DFT results

HISS gives C on Si's site with added H near the interface of nitrided SiO2 on the polar faces of 4H-SiC (interface 1 of nitrided SiO2 on Si-face 4H-SiC (0001), 0.7 Å into the 4H-SiC) (remark: one site in one model; one charge is only metastable; the passivant doesn't stay bonded at the defect; its depth differs with its charge; the same calculation in HSE06 missed its lab check) a transition level above valence band of 4H-SiC (+3/+2) of -0.78 eV, a transition level above valence band of 4H-SiC (+3/+1) of -0.67 eV and a transition level above valence band of 4H-SiC (+2/+1) of -0.56 eV.
TASK predicts that a Si vacancy near the Al2O3/4H-SiC(0001) interface (Al2O3 on carbon-face (000-1) 4H-SiC, site in the SiC 4.0 Å away from interface 2, with 4 nearest-neighbour C) (remark: one site in one model; one charge is only metastable; the defect moves or rebonds away from this site; includes a wider rearrangement of the stack; involves a charge that breaks a bond of the interface's own; not converged with the cell's size; a broken-symmetry spin state; the same calculation in HSE06 missed its lab check) has a transition level above valence band of 4H-SiC (-1/-2) of -0.75 eV.